DFT results

When orthorhombic MoTaAs₂ in Imm2, No. 44 ((100)-plane biaxial strain: -2%) is calculated with rSCAN, the density of electronic states g(E) within roughly 0.2 eV on either side of the Fermi level is 0.338 states/eV per atom, the ⟨v_F⟩ is 4.969 10⁵ m/s, the energy difference ΔE with respect to the unstrained lattice is 13.54 meV atom⁻¹ and the avg. in-plane stress (+ = tension) is -6.434 GPa.

We ran PBEsol on rhombohedral ZnNiAuLa in R3m, No. 160 and found that its density of electronic states g(E) within roughly 0.2 eV on either side of the Fermi level is 0.571 states/eV per atom, its ⟨v_F⟩ is 4.673 10⁵ m/s, its G_H is 30.62 GPa, its isotropic Young's modulus in the Voigt–Reuss–Hill (VRH) scheme is 82.57 GPa, its C11 is 142.5 GPa and its C12 is 73.60 GPa.

We ran r2SCAN-L on hexagonal Ti₄GeC₂P in P-6m2, No. 187 (remark: doubtful: the average over energy may be far from the value at the Fermi level itself, and can even change the other way) and found that its density of electronic states g(E) within roughly 0.2 eV on either side of the Fermi level is 0.405 states/eV per atom.

When C49 TiSi2 in Cmcm is calculated with HSE12s+SOC, the density of electronic states g(E) within roughly 0.2 eV on either side of the Fermi level is 0.197 states/eV per atom.

When cubic Al₂Mg₆N in Fm-3m, No. 225 is calculated with LDA, the density of electronic states g(E) within roughly 0.2 eV on either side of the Fermi level is 0.432 states/eV per atom.

We ran vdW-DF-cx on ZrNb5 in Cmmm (at 7.5 GPa) and found that its density of electronic states g(E) within roughly 0.2 eV on either side of the Fermi level is 1.501 states/eV per atom.

When orthorhombic Sn₂Si₂CGe₃ in Amm2, No. 38 (P = 4 GPa) is calculated with HSE12, the density of electronic states g(E) within roughly 0.2 eV on either side of the Fermi level is 0.057 states/eV per atom.

When MgZrCu in P4/nmm is calculated with HSE06, the density of electronic states g(E) within roughly 0.2 eV on either side of the Fermi level is 0.305 states/eV per atom.

When PtCoO2 in R-3m (+0.75% shear strain between [0001] and [11-20]) is calculated with GAM, the density of electronic states g(E) within roughly 0.2 eV on either side of the Fermi level is 0.272 states/eV per atom, the ⟨v_F⟩ is 3.911 10⁵ m/s, the energy difference ΔE with respect to the unstrained lattice is 0.114 meV atom⁻¹ and the shearing stress is 0.528 GPa.

We ran PBEsol+SOC on orthorhombic BiSr₂Sb₂ in Immm, No. 71 (in the Ba₂BiSb₂ lattice) and found that its density of electronic states g(E) within roughly 0.2 eV on either side of the Fermi level is 0.401 states/eV per atom.

When tetragonal ZnY₅ in P4/mmm, No. 123 is calculated with vdW-DF3-opt1, the density of electronic states g(E) within roughly 0.2 eV on either side of the Fermi level is 1.299 states/eV per atom.

We ran r2SCAN+SOC on monoclinic Ag₄PtCu in C2/m, No. 12 and found that its density of electronic states g(E) within roughly 0.2 eV on either side of the Fermi level is 0.305 states/eV per atom.